Simulation summary

[DFT-r2SCAN] ordered GeS₀.₂₅Te₀.₇₅ [Cm], Ga_Ge center (site 1 of 3), with 4.17% gallium: lattice constant a = 11.90 Å, lattice constant b = 8.129 Å, lattice constant c = 4.404 Å, mean distance from the doped site to its nearest neighbour = 2.489 Å, change in volume per atom = -0.494 %
[PET-OMat-S+D3(BJ) (machine-learned potential)] Te8I [P1], close pair (remark: doubtful: it relaxed to a cell whose proportions differ from the given one's by over 8%): interaction energy of the pair (negative for attraction) = -0.096 eV
[DFT (LDA)] CoZnAsBr [R3m], (11-20) surface, 5.3 Å film: surface energy = 0.5 J/m2
[DFT-PBEsol] Co₃Al₂GeO₈ [Imm2]: lattice constant a = 5.565 Å, lattice constant b = 5.800 Å, lattice constant c = 8.306 Å
[rigid-ion Morse (force field)] SnGeSi₄O₁₂ [C222]: volume = 16 Å³/atom
[SevenNet-0 (machine-learned potential)] ordered Sn₀.₅Si₀.₅O₂ [C222₁], (110) surface plane, film thickness 15.3 Å: surface energy = 0.5 J/m2
[DFT-PBE] Ga3B2As4Sb [R3m], (11-20) surface, 5.8 Å film: surface energy = 0.3 J/m2
[PET-OMAD-S (machine-learned potential)] CaF2-type platinum dialuminide, V_Al⁰ center, supercell of 24 atoms, under platinum-rich conditions: defect formation energy = 1.3 eV
[MACE-MPA-0 (machine-learned potential)] Cd3Al2SnO8 [Cm], neutral Al vacancy (site 2 of 2), 28-atom cell, from the pure elements: defect formation energy = 10.5 eV
[DFT-PBEsol] rock-salt baria [Fm3̄m], (110) surface plane, film thickness 6.0 Å (remark: doubtful: it includes the strain energy of another functional's geometry): surface energy = 1.0 J/m2
[HSE06@PBE] MoSSe, two-dimensional (2D) nanosheet (remark: doubtful): ionization energy = 6.1 eV
[PBE+D3(BJ)] W3HfS8 [P-6m2], Sb substituting for W (site 2 of 2), 1 in 9: density of states within about 0.4 eV of the Fermi level = 0.199 states/eV per atom
[WC] corundum-type indium sesquioxide, (0001) surface plane, film thickness 7.3 Å (remark: doubtful: it includes the strain energy of another functional's geometry): surface energy = 1.1 J/m2
[HSE06@PBE] PbSnTe2, (110) film, about 10 Å thick ({100} on the underlying cubic axes): electron affinity = 3.6 eV
[DFT-PBEsol] ScGaAl₂O₆ [R3], Al_Ga⁰ center, vs. pure elements, 40 atoms/cell: defect formation energy = -2.8 eV
[PET-MAD-S 1.6 (machine-learned potential)] Ge2BiSbTe5 [Cm]: lowest optical phonon at the zone centre (negative if imaginary) = -89.01 cm⁻¹